r²SCAN predicts that Ta2V (space group Cmcm) has a unscreened plasma energy of free electrons of 2.66 eV, a least unscreened plasma energy over polarisations of 2.10 eV, a lowest plasmon of 21.86 eV, a sunlight absorbed by an opaque piece of 38 %, a daylight through a 10 nm film of 11 % and a width of hyperbolic range of 0.00 eV.
r²SCAN predicts that Ti5VN3 (space group Cmmm) has a states at the Fermi level per eV per atom of its element (Ti 3d) of 0.53, a states at the Fermi level per eV per atom of its element (V 3d) of 0.74 and a states at the Fermi level per eV per atom of its element (N 2p) of 0.057.
r²SCAN predicts that ZnPt2Se3 (space group P-3m1) has a field gradient Vzz (Zn) of -1.59 ×10²¹ V/m², a field gradient's asymmetry (Zn) of 0.00, a quadrupole coupling size (Zn) of 4.68 MHz, a highest NQR line (Zn) of 1.40 MHz, a field gradient Vzz (Se) of -7.49 ×10²¹ V/m² and a field gradient's asymmetry (Se) of 0.21.
r²SCAN predicts that Ti3Ni2Zn3 (space group P-62m) has a resistivity times mean free path along worst axis of 18.7 ×10⁻¹⁶ Ω m².